{"compound": "Al(acac)(CH3)2* → Al(acac)(CH3)* + CH3* on Rh(100)", "system": "acac: acetylacetonate", "method": "harmonic transition-state theory on optB88-vdW//rev-vdW-DF2", "remark": "the same calculation in rev-vdW-DF2 missed its lab check on barriers", "log10 of the rate constant of the forward reaction in s⁻¹ at 200 °C": 9.9, "log10 of the rate constant of the forward reaction in s⁻¹ at 300 °C": 10.3, "log10 of the rate constant of the forward reaction in s⁻¹ at 400 °C": 10.6, "300 °C reverse rate constant per site at unit coverages, log10(k/s⁻¹)": 5.2, "base-10 logarithm of the reactive sticking coefficient at 300 °C": 0.0}
{"compound": "NbP", "space_group": "I41md, tetragonal", "system": "free-standing (112) slab, 1.09 nm thick,, 10-atomic-layer slab, asymmetric termination, ordered Cl adsorption on the Nb-terminated top side at a coverage of 3.4 × 10¹⁴ atoms/cm²", "method": "PBEsol on rescaled r2SCAN geometries", "remark": "this method missed its lab check on elements' work functions", "electron work function W, mean of the top and bottom sides [eV]": 4.61}
{"compound": "4H-SiC", "system": "complex formed by a silicon-on-carbon antisite defect and interstitial oxygen, at the k site of the C sublattice, magnetization 0 μB (charge state +2) and 1 μB (charge state +1), metastable geometry in charge state +2", "method": "DD-r2SCAN", "remark": "one charge is never the lowest (negative U)", "generalised configuration coordinate offset ΔQ between the +2 and +1 charge states [amu^½ Å]": 3.67, "ΔR_max between charge states +2 and +1 [Å]": 0.45}
{"compound": "t-ZrO2:Ga (P42/nmc) with 12.5% Ga on the cation sublattice and 3.12% charge-compensating V_O on the O sublattice", "system": "0% biaxial strain relative to the polar phase's (111) plane, lowest-energy orientation for this phase, one Zr28Ga4O62 SQS cell", "method": "DFT (LDA)", "remark": "the same calculation in r2SCAN+rVV10 missed its lab check; the tetragonal cell is distorted, and is tetragonal only on average", "average clamped static dielectric constant": 32.7, "strain-clamped static relative permittivity normal to the film, c axis at about 55° to the normal": 38.2, "minimum principal value of the static relative permittivity tensor at fixed strain": 26.7, "intermediate principal static dielectric constant (strain-clamped)": 32.1, "highest principal component of the static clamped-strain permittivity": 39.3}
{"compound": "reaction Cu(acac)2(g) + 6 Al(CH3)2Cl(g) → CuAl(s) + 2 Al(acac)(CH3)2(g) + 3 Al(CH3)Cl2(g) + 5 CH3(g)", "system": "acac: acetylacetonate", "method": "ωB97M-V with measured sublimation enthalpies and rev-vdW-DF2's formation energy of the solid", "remark": "this method missed its lab check", "ΔH_rxn(298 K) [eV]": 3.76}
{"compound": "BiSbTe3", "space_group": "P2/m", "system": "Pt on Bi's site, an ordered alloy", "method": "r2SCAN+rVV10", "remark": "the spin is unsure", "number of unpaired electrons in the +1 charge state": 0.0, "number of unpaired electrons in the 0 charge state": 1, "number of unpaired electrons in the -1 charge state": 0.0, "μ_Pt in the PAW sphere at defect charge state q = 0 [μ_B]": 0.27}
{"compound": "hydroxylated α-Al2O3(0001) surface bearing 15.3 bridging OH per nm²", "system": "reaction O-H* + GeH4 → O-GeH3* + H2 (first ligand exchange), in-plane supercell area of 1.37 nm²", "method": "RPBE//r2SCAN+rVV10", "remark": "not checked against measurements", "adsorption energy E_ads of the reactant (negative = exothermic) [eV]": 0.13, "final-state energy with the by-product desorbed, referenced to the isolated reactants [eV]": 0.62, "E_rxn at the preferred site among those considered (non-interacting reactants to non-interacting products) [eV]": 0.37, "reaction energy from isolated reactants to adsorbed products (before desorption) [eV]": 0.65, "energy required to desorb the gaseous product [eV]": -0.04}
{"compound": "unfunctionalized TiN(100)", "system": "ordered monolayer of the thiol C6H5F9S (R-SH → RS* + ½ H2, R = 1H,1H,2H,2H-perfluorohexyl), molecules packed at 3.74 per nm², 2 to a cell", "method": "rev-vdW-DF2", "remark": "this kind of calculation missed its lab check", "coating thickness t (highest atom of the surface before coating to highest atom of the monolayer, H ignored) [Å]": 9.8}
{"compound": "amorphous Ga-Zn oxide (Ga:Zn = 1:1)", "system": "Ga atom (with a share of the trapped electrons; neighbours O at 1.85, 1.96 and 2.31 Å; nearest metal Zn at 2.47 Å; 2.63 Å from the defect) at an O vacancy holding one H (charge -1; as H on metal; the missing O was bonded to 2 Ga and 1 Zn; nearest metals Ga at 1.9 Å, Zn at 2.1 Å, Ga at 2.6 Å, Zn at 3.0 Å and Zn at 3.1 Å)", "method": "DFT-r2SCAN", "remark": "not checked against measurements; a learned potential made the glass; metals trap two of the electrons; without the cell's charged background, about 0.2 eV higher per unit of positive charge; with the core hole its sign may differ", "initial-state gallium 1s core-electron binding energy minus its mean value in the film without defects [eV]": 0.26, "initial-state Ga 1s core-level binding energy shift relative to the same atom in the defect-free structure [eV]": 0.05}
{"compound": "S substituting for Co at the Σ5 (310)[001] symmetric tilt grain boundary in fluorite CoSi2", "system": "substituting for Co 0.2 Å from the boundary plane, one solute atom per 0.89 nm²", "method": "DFT-r2SCAN", "remark": "not checked against measurements; the solute has traded sites with a host atom; the solute relaxes over 1 Å off that site", "segregation energy relative to a substitutional site in bulk CoSi2 (negative = favorable segregation) [eV]": -0.72}
{"compound": "GaSb", "space_group": "F-43m, cubic", "system": "Fe_Ga at the Ga core of the 30° Shockley partial dislocation, Burgers vector 1/6⟨112⟩, line along ⟨110⟩, glide plane (111), core structure: glide set, with its core atoms paired along the line, one defect per 17.3 Å of line", "method": "DFT-r2SCAN", "remark": "this method missed its lab check in Si; includes the potential of a charged line, which depends on the cell", "Eb to the dislocation (Eb > 0 attractive), EF − E_VBM = 0.09 eV [eV]": 0.15, "Eb to the dislocation (Eb > 0 attractive), EF − E_VBM = 0.36 eV [eV]": 0.14}
{"compound": "OH- and H-passivated Si(100)-2×1 (one of each per dimer, OH lining one side of the row and H the other)", "system": "In atom (bonded to 3 Cl, and to O of the surface) of intact adsorbed InCl3, θ = 0.85 nm⁻²", "method": "PBEsol ΔSCF on r2SCAN+rVV10 geometries", "remark": "its lab check passed, but had no case like this; the surface is metastable, as it has a lower form; its calibration, in a metal, may not carry over; less sure, as electrons probably drifted into a level that the hole pulls down", "EB(In 3d5/2) (adsorbate-free surface E_vac = 0, calibrated to one experimental line) [eV]": 450.27}
{"compound": "the aqueous cleavage of the Si-Si bond of SiH-Si at a corner of a ten-atom cage cut from silicon and capped with H, as on a (111) face (a cluster model of silicon) by HF2⁻ with NH4⁺", "system": "3 further explicit waters, etchant at 1 mol/L, its parts already together, associative path", "method": "B3LYP-D4/C-PCM", "remark": "this method missed its lab check; rough, as its top isn't a saddle", "ΔG at 25 °C from the lower to the upper of the two points defining the ωB97M-V barrier [kJ/mol]": 145.1}
{"compound": "aqueous germanium–hydrogen bond oxidation in the Ge(SiH3)2(OH)–H cluster model of SiGe with H2O2 as the oxidant", "system": "stepwise oxidation mechanism, 3 additional explicit waters, etchant concentration 1 mol/L", "method": "ωB97M-V/SMD//B3LYP-D4", "remark": "this method missed its lab check; the change with temperature is unreliable; probably too high, as this functional overestimates saddles with a long O-O bond; ωB97M-V's barriers for Ge and SiGe are far above those from measured etch rates", "largest free energy barrier at 80 °C measured from the reactants or any preceding minimum [kJ/mol]": 161.0, "decadic logarithm of the Eyring–Polanyi rate per bond in s⁻¹ at 80 °C with etchant at 1 mol dm⁻³": -10.9}
{"compound": "TiSi2", "space_group": "Cmcm, orthorhombic", "system": "complex formed by interstitial carbon and a vacancy on the silicon sublattice, vacancy on the 4c Si site whose nearest neighbor is Si at 2.51 Å, in a hole beside the vacant site", "method": "DFT-r2SCAN", "remark": "not checked against measurements", "formation energy relative to that of C on Si's site, at the 4c Si site whose nearest neighbor is Si at 2.51 Å [eV]": -0.51, "ΔEf relative to the most stable C site (Ti-rich limit set by E_f = 0 for a native defect) [eV]": 0.76, "ΔEf relative to the most stable C site (Si-rich limit set by E_f = 0 for a native defect) [eV]": 1.55, "defect formation energy relative to the lowest-energy C site, with chemical potentials halfway between their extremes [eV]": 0.76}
{"compound": "Si3Ge (P-4m2) doped with 3.8×10²⁰ cm⁻³ phosphorus (1.04% of the Si sites)", "system": "ordered alloy, supercell with periodic neutral dopants, site neighbouring 4 Si, lattice constants from r2SCAN for the undoped host, -42m site, no spin-orbit", "method": "LAK on r2SCAN geometries", "remark": "the same calculation in HSE06 missed its lab check; another form is close in energy, and other methods may prefer it", "theoretical doping-induced band gap change between the host-like band edges [eV]": 0.001}
{"compound": "baddeleyite-type HfO2", "system": "complex formed by magnesium incorporated on the hafnium sublattice and niobium incorporated on the hafnium sublattice, q = 0, S = 1/2, approximately C1 symmetry", "method": "DD-PBE0 on HSE06 geometries", "remark": "this charge is never the stable one", "spin population summed over all Hf atoms [electrons]": -0.03, "spin population summed over all Mg atoms [electrons]": 0.00, "spin population summed over all Nb atoms [electrons]": 0.00, "spin population summed over all O atoms [electrons]": 1.03}
{"compound": "dangling bond on a Ge atom back-bonded to two Ge and one Si, near the interface between SiO2 and unstrained Si0.25Ge0.75(001)", "system": "0.5 Å into the Si0.25Ge0.75 from interface 2, total charge 0, reaction: Ge-H + H2O → Ge-OH + H2", "method": "DFT-r2SCAN", "remark": "one path at one site in one model; the products have a lower arrangement; only H's modes are counted; not checked against measurements", "ZPE correction to Ea,fwd with ordinary hydrogen (protium) [eV]": -0.168, "ΔE_ZPE‡ (forward, D) [eV]": -0.119, "change in reverse barrier height due to zero-point energy, H case [eV]": -0.092, "ZPE correction to the reverse activation energy (D) [eV]": -0.065, "ΔZPE of reaction for H [eV]": -0.076, "reaction-energy shift from zero-point motion for ²H [eV]": -0.054}
{"compound": "reaction Al(CH3CH(CH2)CH3)(Me-amd)* → Al(CH3CH(CH2)CH3)* + Me-amd* on Al/Cu-terminated θ-CuAl2(101)", "system": "Me-amd: N,N'-dimethylacetamidinate", "method": "rev-vdW-DF2", "remark": "DFT didn't follow the whole path", "Al–N distance in the transition state, breaking bond [Å]": 2.97, "ν‡ (magnitude of the imaginary frequency, fixed slab) [cm⁻¹]": 75, "net adsorbate charge at the transition state from Bader analysis [e]": -0.37, "change in forward activation energy on including zero-point energy [eV]": 0.00}
{"compound": "AbA–BcB–CaC–BcB–AbA-stacked 5-layer WSe2 slab", "system": "stacking sequence read from the bottom up, capital letters denote anions", "method": "optB86b-vdW", "remark": "not checked against measurements; sensitive to the choice of valence shells", "binding energy per interface between layers [meV Å⁻²]": 24.84}
{"compound": "single Mg atom adsorbed on clean InP(110)", "method": "transition-state theory on r2SCAN+rVV10", "remark": "this method missed its lab check on barriers; the adatom is metastable, as it's lower once it enters or rearranges the surface; the program warned about an electronic state", "adatom hop rate per path along the second-easiest diffusion direction at 25 °C [s⁻¹]": 2.4e-09, "adatom hop rate per path along the second-easiest diffusion direction at 100 °C [s⁻¹]": 4.9e-05, "adatom hop rate per path along the second-easiest diffusion direction at 250 °C [s⁻¹]": 4.0, "adatom hop rate per path along the second-easiest diffusion direction at 400 °C [s⁻¹]": 2100}
{"compound": "the reaction Pt(PF3)2* → Pt(PF3)* + PF3* on Pt(111)", "method": "r2SCAN+rVV10//rev-vdW-DF2", "remark": "the same calculation in rev-vdW-DF2 missed its lab check; the barrier may be far too high, as the top wasn't joined to the reactant; no saddle, as the path falls straight to the products", "proposed-path barrier height above the adsorbed initial state [eV]": 0.24}
{"compound": "monoclinic ZrO2", "system": "ruthenium incorporated on the zirconium sublattice, charge -3, spin 1/2, about C1 symmetry, nucleus: Zr with 7 O at 2.01 to 2.30 Å and 1 Ru at 2.79 Å, 2.79 Å from the atom with the most spin", "method": "DD-PBE0 on HSE06 geometries", "remark": "not checked against measurements; this charge is never the stable one", "⁹¹Zr nuclear quadrupole coupling constant (NQCC) [MHz]": -18.7}
{"compound": "elementary step AlI3* → AlI2* + I* on the I-precovered (6.4 per nm²) Al-terminated Al3Ti(110) surface", "system": "in-plane cell area 1.4 nm²", "method": "rev-vdW-DF2", "remark": "this method missed its lab check on clean surfaces' barriers; the layer rearranges into a higher form than its reference, and a lower one may exist; an adsorbed state may be short-lived; it may split as it lands; the layer has a lower arrangement that the search missed; the surface itself rearranges; only an estimate, as no saddle converged; the reactant is unbound in this method, so this means little", "Ea from the adsorbed reactant [eV]": 0.71}